gaseous SiCl(OCH3)3 / ωB97X-D3(BJ) / electric dipole moment: 0.05 D
gaseous SiF2(NiPr2), name: (diisopropylamido)difluorosilicon / ωB97M-V without VV10//ωB97X-D3(BJ) / electric dipole moment: 3.15 D
gaseous RuCp(SiH3)(CO), name: carbonyl(cyclopentadienyl)(silyl)ruthenium / ωB97M-V without VV10//ωB97X-D3(BJ) / electric dipole moment: 2.48 D
pair of neutral Al and S atoms in vacuum, μ < 0 if S is δ−, lowest-energy electronic solution found / scalar-relativistic r2SCAN / net electric dipole at a pair distance of 0.9 Å: 0.38 D / net electric dipole at a pair distance of 1 Å: 0.32 D / net electric dipole at a pair distance of 1.1 Å: -0.04 D / net electric dipole at a pair distance of 1.2 Å: -0.62 D / net electric dipole at a pair distance of 1.3 Å: -1.25 D / net electric dipole at a pair distance of 1.4 Å: -1.79 D
gaseous AuMe(py), py: pyridine / PBE0-D3(BJ) / molecular dipole moment: 6.99 D / highest occupied molecular orbital eigenvalue, ε_HOMO: -6.17 eV / calculated H-L gap: 4.31 eV / zero point energy: 333.3 kJ mol⁻¹ / S° at T = 298 K: 395 J/(mol K) / calculated harmonic wavenumber of the strongest IR absorption band: 3026 cm-1
pair of neutral Cu and Nb atoms in vacuum, μ < 0 if Nb is δ−, lowest-energy electronic solution found / scalar-relativistic r2SCAN / net electric dipole at a pair distance of 2.2 Å: 1.39 D
gaseous Ga(iPr-fmd)3, iPr-fmd: N,N'-diisopropylformamidinato / PBE0-D3(BJ) / molecular dipole moment: 0.13 D / highest occupied molecular orbital eigenvalue, ε_HOMO: -5.56 eV / calculated H-L gap: 5.34 eV / zero point energy: 1708.3 kJ mol⁻¹ / S° at T = 298 K: 887 J/(mol K) / calculated harmonic wavenumber of the strongest IR absorption band: 1664 cm-1
an isolated pair of neutral Si and Ni atoms, lowest electronic state found, positive if the Ni end is positive / scalar-relativistic r2SCAN / net electric dipole at a pair distance of 0.5 Å: 1.60 D / net electric dipole at a pair distance of 0.6 Å: 2.30 D / net electric dipole at a pair distance of 0.7 Å: 4.06 D / net electric dipole at a pair distance of 0.8 Å: 3.94 D / net electric dipole at a pair distance of 0.9 Å: 3.09 D / net electric dipole at a pair distance of 1 Å: 2.33 D
gaseous Al(nPr)Cl2 / PBE0-D3(BJ) / molecular dipole moment: 2.47 D / highest occupied molecular orbital eigenvalue, ε_HOMO: -8.25 eV / calculated H-L gap: 7.38 eV / zero point energy: 253.5 kJ mol⁻¹ / S° at T = 298 K: 398 J/(mol K) / calculated harmonic wavenumber of the strongest IR absorption band: 580 cm-1
gaseous NEtMe, name: ethylmethylaminyl radical / ωB97M-V without VV10//ωB97X-D3(BJ) / electric dipole moment: 1.68 D
gaseous HfCl3(NMe2), name: trichloro(dimethylamido)hafnium / ωB97M-V without VV10//ωB97X-D3(BJ) / electric dipole moment: 3.29 D
gaseous CHClBrI, name: bromochloroiodomethane / ωB97M-V without VV10//ωB97X-D3(BJ) / electric dipole moment: 0.87 D
pair of neutral Ne and Bi atoms in vacuum, μ < 0 if Bi is δ−, lowest-energy electronic solution found / scalar-relativistic r2SCAN / net electric dipole at a pair distance of 1.2 Å: -3.84 D / net electric dipole at a pair distance of 1.3 Å: -3.62 D / net electric dipole at a pair distance of 1.4 Å: -3.38 D / net electric dipole at a pair distance of 1.5 Å: -3.11 D / net electric dipole at a pair distance of 1.6 Å: -2.80 D / net electric dipole at a pair distance of 1.8 Å: -2.17 D
gaseous WF2, name: tungsten difluoride / ωB97M-V without VV10//ωB97X-D3(BJ) (remark: a ground state's spin is unsure) / electric dipole moment: 0.00 D
pair of neutral B and Hf atoms in vacuum, μ < 0 if Hf is δ−, lowest-energy electronic solution found / scalar-relativistic r2SCAN / net electric dipole at a pair distance of 0.15 Å: -0.08 D / net electric dipole at a pair distance of 0.2 Å: -0.06 D / net electric dipole at a pair distance of 0.25 Å: -0.01 D / net electric dipole at a pair distance of 0.3 Å: 0.63 D / net electric dipole at a pair distance of 0.35 Å: 0.77 D / net electric dipole at a pair distance of 0.4 Å: 0.81 D
gaseous Os(tfac)2(CO)2, from the crystal with space group P-1, 2 formula units per primitive cell, hypothetical packing copied from the Ru analogue, an ordered model of a disordered crystal / rev-vdW-DF2 / electric dipole moment: 0.31 D / average length of the Os–C bonds: 1.876 Å / average length of the Os–O bonds: 2.075 Å
an isolated pair of neutral Ru and I atoms, lowest electronic state found, positive if the I end is positive / scalar-relativistic r2SCAN / net electric dipole at a pair distance of 2.4 Å: -3.28 D
gaseous Zr(OMe)4 / PBE0-D3(BJ) / molecular dipole moment: 0.03 D / highest occupied molecular orbital eigenvalue, ε_HOMO: -7.53 eV / calculated H-L gap: 7.26 eV / zero point energy: 433.3 kJ mol⁻¹ / S° at T = 298 K: 524 J/(mol K) / calculated harmonic wavenumber of the strongest IR absorption band: 1214 cm-1
gaseous CFCl2Br, name: bromodichlorofluoromethane / ωB97M-V without VV10//ωB97X-D3(BJ) / electric dipole moment: 0.51 D / electronic contribution to the mean static polarizability: 9.60 Å³
gaseous MoH2F2, name: difluorodihydridomolybdenum / ωB97M-V without VV10//ωB97X-D3(BJ) (remark: a ground state's spin is unsure) / electric dipole moment: 0.21 D
gaseous SiMe2(iBu), name: isobutyldimethylsilicon / ωB97M-V without VV10//ωB97X-D3(BJ) / electric dipole moment: 0.64 D
an isolated pair of neutral Co and Sb atoms, lowest electronic state found, positive if the Sb end is positive / scalar-relativistic r2SCAN / net electric dipole at a pair distance of 0.3 Å: 1.92 D / net electric dipole at a pair distance of 0.35 Å: 1.37 D / net electric dipole at a pair distance of 0.4 Å: 1.89 D / net electric dipole at a pair distance of 0.45 Å: 0.57 D / net electric dipole at a pair distance of 0.5 Å: -0.34 D / net electric dipole at a pair distance of 0.6 Å: -0.57 D
gaseous V(NtBu)(NEtMe)3 / PBE0-D3(BJ) / molecular dipole moment: 0.40 D / highest occupied molecular orbital eigenvalue, ε_HOMO: -5.72 eV / calculated H-L gap: 4.85 eV / zero point energy: 1203.7 kJ mol⁻¹ / S° at T = 298 K: 706 J/(mol K) / calculated harmonic wavenumber of the strongest IR absorption band: 1312 cm-1
gaseous Ti(NMe2)3(hfac), hfac: hexafluoroacetylacetonato / PBE0-D3(BJ) / molecular dipole moment: 1.87 D / highest occupied molecular orbital eigenvalue, ε_HOMO: -6.26 eV / calculated H-L gap: 3.65 eV / zero point energy: 822.3 kJ mol⁻¹ / S° at T = 298 K: 756 J/(mol K) / calculated harmonic wavenumber of the strongest IR absorption band: 1239 cm-1
gaseous In(SH), name: (sulfanyl)indium / ωB97M-V without VV10//ωB97X-D3(BJ) / electric dipole moment: 2.52 D
gaseous InCl3(PH3), name: trichloro(phosphine)indium / ωB97M-V without VV10//ωB97X-D3(BJ) / electric dipole moment: 5.90 D
gaseous ZnI2, name: zinc diiodide / ωB97M-V without VV10//ωB97X-D3(BJ) / electric dipole moment: 0.00 D
gaseous RhF6 / PBE0-D3(BJ) / μ: 0.00 D / orbital energy of the HOMO, ε_HOMO: -12.22 eV / calculated H-L gap: 4.05 eV / zero-point vibration energy: 39.0 kJ mol⁻¹ / standard-state entropy at 298 K: 351 J/(mol K)
pair of neutral Rb and Ag atoms in vacuum, μ < 0 if Ag is δ−, lowest-energy electronic solution found / scalar-relativistic r2SCAN / net electric dipole at a pair distance of 2.2 Å: -6.71 D / net electric dipole at a pair distance of 2.4 Å: -7.08 D / net electric dipole at a pair distance of 2.6 Å: -7.50 D
pair of neutral Ga and Au atoms in vacuum, μ < 0 if Au is δ−, lowest-energy electronic solution found / scalar-relativistic r2SCAN / net electric dipole at a pair distance of 0.35 Å: 0.47 D / net electric dipole at a pair distance of 0.4 Å: -0.61 D / net electric dipole at a pair distance of 0.45 Å: -3.07 D / net electric dipole at a pair distance of 0.5 Å: -4.36 D / net electric dipole at a pair distance of 0.6 Å: -3.35 D / net electric dipole at a pair distance of 0.7 Å: -2.47 D
gaseous AlCl3(NMe3), name: trichloro(trimethylamine)aluminium / ωB97M-V without VV10//ωB97X-D3(BJ) / electric dipole moment: 6.66 D
gaseous LaCl3(OH2) / PBE0-D3(BJ) / molecular dipole moment: 3.15 D / highest occupied molecular orbital eigenvalue, ε_HOMO: -8.60 eV / calculated H-L gap: 6.81 eV / zero point energy: 71.3 kJ mol⁻¹ / S° at T = 298 K: 420 J/(mol K) / calculated harmonic wavenumber of the strongest IR absorption band: 403 cm-1